First-principles data

Tl4CrSe4 (C2/m) was studied in DFT-HSE06, where its theoretical band gap equals 0.00 eV.

TaV8W3 (P3m1) was studied in DFT-r2SCAN, where its theoretical band gap equals 0.00 eV.